First-principles data

- amorphous Ta57Si30Al13 oxide: r²SCAN+rVV10 (remark: a learned potential made the glass) material density 5.237 g/cc, E 71.456 GPa, average cation CN 4.757, average bond length 1.831 Å, formation energy -3.006 eV/atom
- glassy In₁₅Se₁₈Te₆₇: r²SCAN+rVV10 (remark: a learned potential made the glass) material density 5.728 g/cc, E 23.865 GPa, ⟨CN⟩ 2.813, average bond length 2.802 Å, formation energy -0.105 eV/atom
- amorphous silicon potassium titanium oxide (K/(Si+K+Ti) = 0.13, Ti/(Si+K+Ti) = 0.06): r²SCAN+rVV10 (remark: a learned potential made the glass) material density 2.316 g/cc, E 57.359 GPa, average cation CN 4.467, average bond length 1.923 Å, formation energy -2.958 eV/atom
- glassy Al₀.₇₆Hf₀.₁₅Si₀.₀₉O₁.₆₂: r²SCAN+rVV10 (remark: a learned potential made the glass) material density 4.302 g/cc, E 150.406 GPa, average cation CN 4.832, average bond length 1.860 Å, formation energy -3.267 eV/atom